Computed values

At the r2SCAN level, orthorhombic calcium ytterbium silver silicide (CaYbAgSi₃) (space group Fmmm) shows a smallest silicon–silicon separation d_min of 2.31 Å, an Ag–Si nearest-neighbor distance of 2.45 Å, an Yb–Si nearest-neighbor distance of 3.09 Å and a Ca–Ag nearest-neighbor distance of 3.17 Å. According to r2SCAN+rVV10, rhombohedral potassium neptunium chloride (K₃NpCl₆) (space group R-3) has a Np–Cl nearest-neighbor distance of 2.74 Å and a K–Cl nearest-neighbor distance of 3.07 Å. At the r2SCAN level, La3Ni4Ge4 (space group Immm) shows a Ni–Ge nearest-neighbor distance of 2.37 Å and a La–Ni nearest-neighbor distance of 3.13 Å. At the r2SCAN level, cubic barium cadmium iridium oxide (Ba₂CdIrO₆) (space group Fm-3m) shows an Ir–O nearest-neighbor distance of 1.93 Å, a Cd–O nearest-neighbor distance of 2.24 Å and a Ba–O nearest-neighbor distance of 2.95 Å. According to r2SCAN, potassium Kurrol's salt (KPO₃) (space group P2₁/c) has a P–O nearest-neighbor distance of 1.48 Å and a K–O nearest-neighbor distance of 2.69 Å. At the r2SCAN+rVV10 level, monoclinic barium europium chloride (Ba₂EuCl₇) (space group P2₁/c) shows a Eu–Cl nearest-neighbor distance of 2.72 Å and a Ba–Cl nearest-neighbor distance of 3.09 Å. According to r2SCAN, tetragonal Ru₂MnGa intermetallic (space group P4/mmm) has a Ru–Mn nearest-neighbor distance of 2.58 Å and a Ru–Ga nearest-neighbor distance of 2.60 Å. At the r2SCAN+rVV10 level, Cs2CaZn2S4 (space group C2/m) shows a Zn–S nearest-neighbor distance of 2.27 Å, a Ca–S nearest-neighbor distance of 2.80 Å and a Cs–S nearest-neighbor distance of 3.48 Å. According to r2SCAN, orthorhombic Pd₆AuAl₂ intermetallic (space group Fmmm) has a Pd–Al nearest-neighbor distance of 2.61 Å and a Pd–Au nearest-neighbor distance of 2.69 Å. According to r2SCAN+rVV10, triclinic mercury gallium chloride (HgGaCl₄) (space group P-1) has a Ga–Cl nearest-neighbor distance of 2.16 Å and a Hg–Cl nearest-neighbor distance of 2.52 Å. According to r2SCAN+U, PbBi2NiO6 (space group R3) has a Ni–O nearest-neighbor distance of 2.08 Å, a Pb–O nearest-neighbor distance of 2.13 Å and a Bi–O nearest-neighbor distance of 2.27 Å. According to r2SCAN, Ti5Ir6Zn (space group Immm) has a Ti–Ir nearest-neighbor distance of 2.65 Å and an Ir–Zn nearest-neighbor distance of 2.67 Å.